Calculated properties

[HSE06] Mg2Zn3SSe4 [R3m]: mean atomic volume = 23.6 Å3/atom
[HSE06] Mg2ZnS3 [P3m1]: mean atomic volume = 21.7 Å3/atom